DFT results

Crystal  Case  Method  Remark  Interatomic distance between the newly bonded Ge and H atoms in the product [Å]
Ge(100)-(2×1):H with one H per dimer atom  etch step (*Ge)GeF3 + HF(g) → *GeH + GeF4(g) (HF breaking the last Ge-Ge back bond; once the site has reacted with 2 HF), 1.28 nm² cell  r2SCAN+rVV10  may include the relief of strain in an etched pit  1.54